Q: What does r2SCAN meta-GGA give for Sc₁₂MgAl₃ (space group No. 123) (remark: metallic, and in good metals electrons carry most of the heat)?
A: The bulk over shear modulus is 1.50, the longitudinal sound speed is 6.26 km/s, the transverse sound speed is 3.72 km/s, the mean sound speed is 4.12 km/s, the Debye temperature is 434 K and the minimum lattice thermal conductivity is 0.96 W/(m K).

Task: estimate the r2SCAN meta-GGA result for Mg₃RhSn (space group No. 63) (remark: metallic, and in good metals electrons carry most of the heat).
Answer: bulk over shear modulus 2.10, longitudinal sound speed 4.88 km/s, transverse sound speed 2.63 km/s, mean sound speed 2.94 km/s, Debye temperature 325 K and minimum lattice thermal conductivity 0.78 W/(m K)

Q: What does r2SCAN meta-GGA give for Na₄RuH₆ (space group No. 167)?
A: The bulk over shear modulus is 1.29, the longitudinal sound speed is 4.45 km/s, the transverse sound speed is 2.74 km/s, the mean sound speed is 3.03 km/s, the Debye temperature is 393 K and the minimum lattice thermal conductivity is 1.0 W/(m K).

Q: What does r²SCAN+U give for CsBa₂Cr₂F₁₁ (space group No. 139)?
A: The bulk over shear modulus is 2.52, the longitudinal sound speed is 3.89 km/s, the transverse sound speed is 1.98 km/s, the mean sound speed is 2.22 km/s, the Debye temperature is 256 K and the minimum lattice thermal conductivity is 0.65 W/(m K).